Crystal & Case & Method & Remark & Peak energy of the proposed reaction pathway with respect to the gaseous reactant [eV] \\
\hline
dissociation of SiH₃N(C(CH₃)(NCH₃))(CH₃)* into SiH₂N(C(CH₃)(NCH₃))(CH₃)* and H* on Ru(0001) & - & RPBE//rev-vdW-DF2 & it probably has a faster way to split; no saddle, as the path falls straight to the products; a reactant or product has no intact minimum & -1.24 \\
MoF₆* → MoF₅* + F* on Mo(110) precovered with 7.1 F/nm² & surface cell area 1.12 nm² & r2SCAN+rVV10//rev-vdW-DF2 & the same calculation in rev-vdW-DF2 missed its lab check on clean surfaces' barriers; the layer rearranges into a higher form than its reference, and a lower one may exist; no saddle, as the path falls straight to the products; further bonds break past the saddle; the top lies below the separated reactants or products & -2.97 \\
reaction O2* → 2 O* on N-terminated ε-TaN(10-11) & - & rev-vdW-DF2 & this method missed its lab check; probably too high; it probably has a faster way to split; no saddle, as the path falls straight to the products; a reactant or product has no intact minimum & -4.91 \\
reaction CuCl* → Cu* + Cl* on Al-terminated θ-CuAl2(001) precovered with 4.1 CH3 per nm² & surface cell area 1.46 nm² & RPBE//rev-vdW-DF2 & the surface itself rearranges; no saddle, as the path falls straight to the products & -2.48 \\
reaction Al(CH3CH(CH2)CH3)2(CH3)* → Al(CH3CH(CH2)CH3)2* + CH3* on Al-terminated Al3Ti(110) & - & RPBE//rev-vdW-DF2 & no saddle, as the path falls straight to the products; further bonds break past the saddle & 0.38 \\
RhCl(PF₃)₂(ads) → RhCl(PF₃)(ads) + PF₃(ads) on Cl-covered Rh(111), initial Cl coverage 2.5 atoms nm⁻² & surface cell area 1.57 nm² & r2SCAN+rVV10//rev-vdW-DF2 & the same calculation in rev-vdW-DF2 missed its lab check on clean surfaces' barriers; no saddle, as the path falls straight to the products; the slab's lower magnetic state isn't used; the top lies below the separated reactants or products & -3.80 \\
SiBrCl₃_ad → SiBrCl₂_ad + Cl_ad on the (010) facet of ScSi terminated by both Sc and Si (axis lengths c < a < b) & - & RPBE//rev-vdW-DF2 & it probably has a faster way to split; no saddle, as the path falls straight to the products; a reactant or product has no intact minimum & 0.03 \\
dissociation of adsorbed SiH(CH₃)₃ into adsorbed Si(CH₃)₃ and H on W(110) & - & r2SCAN+rVV10//rev-vdW-DF2 & the same calculation in rev-vdW-DF2 missed its lab check; it probably has a faster way to split; no saddle was found on the path; a reactant or product has no intact minimum & -1.08 \\